Computed values

r2SCAN+rVV10 gives a vacancy on a Mo site near the interface of amorphous HfO2 on monolayer MoS2 (3.0 Å into the monolayer MoS2 from interface 1, at a site bonded to 6 S) (remark: one site in one model; a metastable level in HSE06; the carrier is trapped on other atoms nearby; not converged with the cell's size; the same calculation in HSE06 missed its lab check) an E(-1/-2) − Ev, 1L-MoS2 of 1.22 eV.